{"formula": "Sn2RuY", "case": "(001) slab, about 11 Å thick (on the ordered crystal's own axes)", "xc": "PBEsol", "mean density of states in a window of roughly ±0.2 eV centred on EF [states/eV per atom]": 0.582}
{"formula": "(001)-oriented IrSr2N2 surface", "sg": "I4/mmm", "case": "12.4 Å film", "xc": "HSEsol", "mean density of states in a window of roughly ±0.2 eV centred on EF [states/eV per atom]": 0.560}
{"formula": "(110)-oriented PtRhMo surface", "sg": "I4mm", "case": "9.7 Å film", "xc": "LDA", "mean density of states in a window of roughly ±0.2 eV centred on EF [states/eV per atom]": 1.096}
{"formula": "Pd2LaMg2", "sg": "I4/mmm", "xc": "rVV10", "mean density of states in a window of roughly ±0.2 eV centred on EF [states/eV per atom]": 0.480}